Simulation summary

Compound  Space group  Case  Method  Surface energy σ [J/m^2]
wurtzite cadmium monosulfide  P63mc, #186  (10-10) surface  r2SCAN  0.4